{"compound": "IrAl2", "space_group": "No. 123", "system": "[110] axis strained uniaxially by +1%", "method": "MACE-MPA-0 (machine-learned potential)", "remark": "without LO-TO splitting", "maximum zone-center phonon frequency (no LO-TO splitting) [1/cm]": 361}
{"compound": "tantalum(IV) telluride", "system": "2D sheet", "method": "r2SCAN", "remark": "doubtful", "work function Φ [eV]": 4.5}
{"compound": "RhCo11", "space_group": "No. 25", "system": "(100) biaxial strain, ε_∥ = +4.5%, ε_⊥ = 0", "method": "MACE-MPA-0 (machine-learned potential)", "E(ε) − E(0) [meV/atom]": 58.02, "mean in-plane normal stress in the tension-positive convention [GPa]": 16.54}
{"compound": "MnFeCo2Ni4", "space_group": "No. 25", "system": "applied [010]–[001] shear of +1.5%", "method": "MEAM (force field)", "E(ε) − E(0) [meV/atom]": 0.720, "shear stress σ_s [GPa]": 1.365}
{"compound": "NaCu3O2", "space_group": "No. 166", "system": "at p = 5 GPa", "method": "PBEsol", "remark": "without LO-TO splitting", "maximum zone-center phonon frequency (no LO-TO splitting) [1/cm]": 707}
{"compound": "KLaPt2Sb2", "space_group": "No. 25", "system": "under biaxial strain of -0.5% in the (001) plane", "method": "PBE", "cell parameter a [angstrom]": 4.472, "lattice constant b [angstrom]": 4.568, "lattice parameter c [angstrom]": 7.910, "ρ_calc [g/cm^3]": 8.341, "avg. NN distance r_NN [angstrom]": 2.881, "shortest bond length from K to its first coordination sphere [angstrom]": 3.458}
{"compound": "cadmium(II) telluride", "space_group": "No. 225", "system": "using the SnTe cell parameters", "method": "PET-OMAD-S (machine-learned potential)", "speed of sound (longitudinal, polycrystalline) [km/s]": 2.815, "shear sound speed (polycrystalline) [km/s]": 1.532, "Debye temperature from elastic constants [K]": 162.0, "observed": "unstrained CdTe (sphalerite, F-43m): Debye temperature 164 K (0 K); unstrained CdTe (zincblende, F-43m): longitudinal speed of sound 3.4 km/s (300 K), transverse speed of sound 1.7 km/s (300 K)"}
{"compound": "Co3NiSi8", "space_group": "Cmmm", "method": "PW91", "N(E) within ~0.4 eV of E_F [states/eV per atom]": 0.258}